Simulation summary

According to rev-vdW-DF2, the reaction Zr(C2H5)Cp2Cl* → ZrCp2Cl* + C2H5* on Al-terminated D023-ZrAl3(110) has a zirconium-carbon distance in the activated complex (bond being broken) of 2.56 Å, an imaginary frequency of the transition state (magnitude, rigid slab) of 314 cm^-1, a Bader charge on the adsorbate in the transition state (net) of -0.50 e and a zero-point vibrational energy correction to the forward reaction barrier of -0.03 eV.